Calculated properties

monoclinic HfO2 in P21/c, N on O's site next to Si on Hf's site, charge 0, spin 1/2, on the O site with 4 Hf at a mean 2.20 Å, about C1 symmetry, nucleus: O with 3 Hf at 2.04 to 2.12 Å, 3.16 Å from the atom with the most spin by r2SCAN on HSE06 geometries (remark: this charge is never the stable one) => eQV_zz/h at the ¹⁷O nucleus -0.58 MHz, atomic spin population (Voronoi partitioning) 0.016 electrons
α-quartz silicon(IV) oxide, missing oxygen atom adjacent to a missing silicon atom, charge -1, spin 1/2, about C1 symmetry, nucleus: O with 2 Si at 1.60 to 1.65 Å, 5.05 Å from the atom with the most spin by r2SCAN on HSE06 geometries => eQV_zz/h at the ¹⁷O nucleus -5.71 MHz, atomic spin population (Voronoi partitioning) 0.023 electrons